Simulation summary

PBEsol ΔSCF on r²SCAN+rVV10 geometries run on bare amorphous InGaZnO4, Cl atom (bonded to Hf, and to In of the surface) of intact adsorbed HfCl4, coverage 0.86 per nm² (remark: not checked against measurements; one small patch, and a learned potential made the glass) finished: core-level Cl 2p3/2 binding-energy shift (relative to Cl bonded to Hf in gaseous HfCl4) = -1.38 eV